Computed values

* wurtzite Al0.67Sc0.33N with substitutional Ca on 6.25% of cations, charge-compensated by N vacancies on 2.08% of the N sublattice, zero stress, single Al29Sc16Ca3N47 SQS, lowest-energy unconstrained switching path found, 48 f.u. reversed: HSE06 on r²SCAN+rVV10 geometries calculated electronic band gap (at the transition state) 1.88 eV
* solid Ta(tBu-amd)2(NtBu)Br, ordered representation of a disordered molecular crystal, in space group P21/c, primitive cell containing 4 formula units: r²SCAN-D4//rev-vdW-DF2 (remark: the same calculation in rev-vdW-DF2 missed its lab check on differences between like compounds) ΔE_sub (static, no vibrations) 127.5 kJ mol⁻¹, estimated sublimation enthalpy ΔH_sub at 298 K (static ΔE_sub − 2RT) 122.6 kJ mol⁻¹, static sublimation energy (D4 dispersion term only) 88.2 kJ mol⁻¹
* gas-phase ion-pair dissociation e⁻ + SiFCl → SiF⁺ + Cl⁻ + e⁻: B2GP-PLYP-D3(BJ)//ωB97X-D3(BJ) (remark: not checked against measurements) minimum energy thermochemically required for the reaction at 0 K 8.40 eV
* Hf0.5Zr0.5O2 on Si(001) with an interfacial SiO2 layer, Zr atom (bonded to 6 O at 2.01 to 2.48 Å; 4.8 Å into the amorphous Hf0.5Zr0.5O2 from the SiO2/Hf0.5Zr0.5O2 interface nearest the channel's upper face) in a stack: r²SCAN ΔSCF on HSE06 geometries (remark: atoms' shifts narrowly missed their lab check; one small model of the interface; a final state kept from drawing electrons into an empty level) Zr 3d BE shift (reference: mean peak position inside the amorphous Hf0.5Zr0.5O2 film) 0.18 eV
* SiC (P63mc), 4H polytype, in tension along [2-1-10], other stresses relaxed: DFT (r2SCAN) minimum acoustic wave modulus ρv_min² (22.5% strain in tension) 41.4 GPa
* wurtzite AlN (P63mc), interstitial Ni: hybrid DFT (HSE06) (remark: a lower state may be missing; this method missed its lab check on levels) luminescence band width at room temperature for capture of a hole by the defect with charge 0 0.67 eV
* splitting of the germanium–hydrogen bond of GeH(SiH3)F–H (a cluster mimicking SiGe) by solvent water, associative route in pure H₂O, 3 explicit waters in addition to the reactants: ωB97M-V/SMD//B3LYP-D4 (remark: this method missed its lab check) E_el(reactant complex) − E_el(separated reactants) -25.8 kJ mol⁻¹, E_elec rel. to isolated reactants (INT, adduct) -29.3 kJ mol⁻¹, electronic energy of the second transition state relative to the separated reactants (Ge-H breaks and 4 H transfers) 102.8 kJ/mol, relative electronic energy of the product complex (separated reactants set to zero) -20.5 kJ mol⁻¹
* a free-standing (101) film of 6 cation layers cut from tetragonal (P42/nmc) HfO2, indexed on a 3.6 × 3.6 × 5.2 Å cell, 1×2 cell, bare, doped with 1 Si for Hf per 89 Å² cell, dopants in the middle layers: PBEsol on r²SCAN+rVV10 geometries (remark: not checked against measurements) solution energy with α-cristobalite consumed and monoclinic HfO2 released 0.729 eV per Si, absolute difference in vacuum-level step between the doped and undoped films 0.00 eV
* oxidative attack of H2O2 on the Si–Si bond of Si(SiH3)2(OH)–SiH3 (a cluster representing silicon) in water, stepwise oxidation mechanism, 6 additional explicit waters, etchant concentration 1 mol/L: ωB97M-V/SMD//B3LYP-D4 (remark: this method missed its lab check) gas-phase electronic energy component of the Gibbs free energy of activation at 25 °C 23.3 kJ mol⁻¹, continuum solvation contribution to the Gibbs energy of activation at 25 °C 9.3 kJ mol⁻¹, ΔZPE‡ at 25 °C -0.7 kJ mol⁻¹, thermal enthalpy component of the free energy barrier at 25 °C -1.0 kJ mol⁻¹, entropic contribution (−TΔS‡) to the Gibbs free energy of activation at 25 °C 56.8 kJ mol⁻¹
* a-InGaO (In:Ga = 1:5), Ga atom (neighbours O at 1.88, 1.90, 1.90, 1.99 and 2.07 Å; nearest metal Ga at 2.91 Å; 3.92 Å from the defect) at an O vacancy (charge +1; the missing O was bonded to 3 Ga; nearest metals Ga at 1.5 Å, Ga at 1.9 Å, Ga at 2.1 Å, Ga at 3.2 Å and Ga at 3.5 Å): LAK on r²SCAN geometries (remark: not checked against measurements; a learned potential made the glass; the isotropic part lacks core polarization; this form is never the stable one in HSE06) isotropic hyperfine coupling a_iso of gallium-69 34.1 MHz, smallest-magnitude ⁶⁹Ga A-tensor principal value 32.1 MHz, intermediate-magnitude ⁶⁹Ga A-tensor principal component 32.4 MHz, principal value of A(⁶⁹Ga) with the largest magnitude 37.7 MHz
* the gas-phase dissociation SiCl2(OH) → SiCl(OH) + Cl: r²SCAN-D4//ωB97X-D3(BJ) (remark: not checked against measurements) bond dissociation energy (BDE) at 0 K 3.03 eV
* reaction Rh(acac)(cod)* → Rh(cod)* + acac* on Rh(111), acac: acetylacetonate, cod: 1,5-cyclooctadiene: RPBE//rev-vdW-DF2 transition-state level on the energy profile, with the gas-phase reactant as zero 0.59 eV
* alpha-Al2O3 (R-3c), K_i diffusion, path: the lowest for long-range travel within one plane, charge +1: DFT (r2SCAN) (remark: a rival form or path lies close; not checked against measurements) lowest principal component of the activation elastic dipole tensor, transition state minus the orientation average of the ground state (positive if the crystal expands) -13.8 eV, intermediate principal value of the saddle-point elastic dipole tensor relative to the orientation-averaged ground state (positive = expansive) -5.3 eV, maximum eigenvalue of the elastic dipole difference P_saddle − ⟨P_gs⟩, with ⟨ ⟩ the average over orientations (positive = expansive) 12.1 eV
* YCl3···SiH3 pre-reaction complex for gas-phase abstraction leading to YCl2 + SiH3Cl, spin multiplicity 2: PBE0-D3(BJ)//ωB97X-D3(BJ) (remark: not checked against measurements) ΔH_298 with respect to the isolated reactants -45.3 kJ mol⁻¹
* amorphous InGaZnO4 (a-InGaZnO4), O atom (bonded to 1 In, 1 Ga and 2 Zn; 2.97 Å from the defect) at an O vacancy holding one H (charge +1; as H on metal; the missing O was bonded to 1 In and 2 Zn; nearest metals Zn at 2.0 Å, In at 2.1 Å, Zn at 2.3 Å, Ga at 2.8 Å and Ga at 3.0 Å): DFT (r2SCAN) (remark: such values missed their lab check; a learned potential made the glass) ¹⁷O quadrupolar coupling constant C_Q 3.51 MHz, EFG asymmetry parameter η 0.38
* C impurity in the Σ27 (115)/[1-10] symmetrical tilt grain boundary of fcc Cu, one solute per 1.00 nm² of boundary area: RPBE (remark: the same calculation in r2SCAN missed its lab check) impurity segregation energy at the preferred site with respect to an interstitial position in bulk Cu (negative = exothermic) -0.39 eV
* CH3CH(CH)NC(CH3)NCH(CH3)CH3(ads) → CH3CH(CH3)NC(CH3)N(ads) + CH3CHCH(ads) on mixed-terminated (Al/Co) CoAl(110): RPBE//rev-vdW-DF2 (remark: not checked against measurements; the program warned about an electronic state) reaction energy E_rxn, non-interacting separate adsorbates -1.08 eV
* one additional N atom incorporated in an amorphous Ti37Al27C36 matrix, in one cell, at the most stable site, with nearby atoms Al 1.93, Ti 2.08, Ti 2.10, Ti 2.17, Ti 2.24, Ti 2.25 Å away, without zero-point energy: PBEsol on rescaled r²SCAN geometries (remark: not checked against measurements; a learned potential made the glass) lowest site solution energy per atom referenced to gaseous N2 -2.46 eV
* [Mo(H2O)6]3+ + F- = [MoF(H2O)5]2+ + H2O (aqueous): ωB97M-V/SMD//B3LYP-D4 with 12 explicit outer waters (remark: this method missed its lab check; the method's mean absolute error on like measurements is 1.8 log units) log10 K_assoc at T = 25 °C 4.7, ΔG° of reaction at 25 °C -26.9 kJ mol⁻¹
* bare Al(110) following nitrogen adsorption, 4.4 × 10¹⁴ cm⁻² N added, reaction N(g) → N(surface), 0.90 nm² surface cell: r²SCAN+rVV10 (remark: this method missed its lab check; a rebuilt layer, which a real surface needn't reach) average reaction energy from zero to this coverage -6.54 eV
* bare monoclinic HfO2(-111), surface Hf atom (bonded to 5 O, and to 2 F of the adsorbate; 0.8 Å below the adsorbate-free surface's top heavy atom) beside reacted WF6 (split into F5W (on Hf and O) and F (on Hf)), coverage 0.76 per nm²: r²SCAN+rVV10 (remark: other products may be lower) shortest Hf–O bond length 2.05 Å, longest Hf-O bond distance 2.25 Å, d_min(Hf_surf–F_ads) 2.05 Å, largest Hf(surface)–F(adsorbate) bond distance 2.18 Å
* near-interface N dangling bond back-bonded to three Al atoms in Al2O3/Al0.25Ga0.75N(0001), 1.1 Å into the Al0.25Ga0.75N from interface 2, the N face, (000-1), of Al0.25Ga0.75N against Al2O3, total charge +1, reaction: among the atoms of N-H + H on an anion, a step that breaks N-H, Al-O and O-H and forms N-H and O-H: DFT (r2SCAN) (remark: one path at one site in one model; a more direct path may be much lower; not checked against measurements) activated-complex energy relative to an isolated uncharged dangling bond, H2 in vacuum and a hole at the Al0.25Ga0.75N valence-band top -2.40 eV
* bare Ru(0001), reaction RuCpEt(CO)2 → Ru(C5H5)Et(CO)* + CO* (RuCpEt(CO)2 = dicarbonyl(cyclopentadienyl)(ethyl)ruthenium) at a full inhibitor layer of acetylacetone (enol) (bound by Hacac → C5H7O2* + ½ H2; 2.5 per nm²), less one molecule per cell,, 1.57 nm² cell, gas at 10 Pa: transition-state theory on optB88-vdW//r²SCAN+rVV10 (remark: not checked against measurements; from a constrained structure, not a true saddle; the product can fall back, so it assumes a further step that takes 1 s; the top may be a constrained point on the way into the layer; with estimated vibrations) log10 of the net rate per site in s⁻¹ at 150 °C, for this reaction in the absence of competing ones -1.5, log10 of the net rate per site in s⁻¹ at 250 °C, for this reaction in the absence of competing ones -4.1, log10 of the net rate per site in s⁻¹ at 350 °C, for this reaction in the absence of competing ones -5.8
* NbRh3 (Pm-3m), relaxed using the r2SCAN functional: r²SCAN with spin–orbit coupling + Boltzmann transport with a constant mean free path (remark: not checked against measurements) transverse ordinary magnetoresistance Δρ/ρ_0 (three-axis mean, B × mean free path = 100 T·nm) 0.29 %, transverse ordinary magnetoresistance Δρ/ρ_0 (three-axis mean, B × mean free path = 1000 T·nm) 20 %, longitudinal orbital MR (three-axis average, field × mean free path = 100 T nm) 0.041 %, longitudinal orbital MR (three-axis average, field × mean free path = 1000 T nm) 1.1 %